DFT results

GeSc2Te3S (Imm2) / DFT (LDA) (remark: doubtful: the cell and its end members may not have kept one structure) / mixing energy relative to GeSc2Te4 and GeSc2S4 in the I-4m2 structure 65.09 meV atom⁻¹